Calculated properties

- reaction HCOOH* → HCO* + OH* on Ru(0001) precovered with 1.3 dmbd per nm², 1.59 nm² cell, dmbd: 2,3-dimethylbutadiene: harmonic transition-state theory on rev-vdW-DF2 (remark: this method missed its lab check on clean surfaces' barriers; any barrier to entering the layer is left out) log10 γ (reaction probability per gas-phase collision with the surface, no blocking by the layer, 300 °C) 0.0
- elementary step CH3OH* → CH3O* + H* on C6H6-covered Mo(110) with 1.7 preadsorbed C6H6 per nm², surface cell area 1.75 nm²: harmonic transition-state theory on RPBE//rev-vdW-DF2 (remark: any barrier to entering the layer is left out) log10 γ (reaction probability per gas-phase collision with the surface, no blocking by the layer, 300 °C) -6.5